First-principles data

Within vdW-DF, a germanium-on-gallium substitution (GeGa) in LiPdGaCl$_{6}$ [P$\bar{3}$1c] (substituted fraction x = 1/4) (remark: doubtful: it includes the strain energy of another functional's geometry) is found to have an energy of substitution of 1.0 eV.
Within DFT-PBE, Pb substituting for Mg in MgAl3B8 [P6/mmm] (1 in 4) is found to have an energy of substitution of 4.0 eV.
Sn substituting for As in Sr2CuAsO6 [Fm-3m] (1 in 4) was studied in DFT-PBEsol (remark: doubtful), where its energy of substitution equals 0.4 eV.
A magnesium-on-aluminum substitution (MgAl) in InGa$_{2}$AlO$_{6}$ [R3] (substituted fraction x = 1/4) was studied in MACE-MPA-0 (machine-learned potential), where its energy of substitution equals 1.8 eV.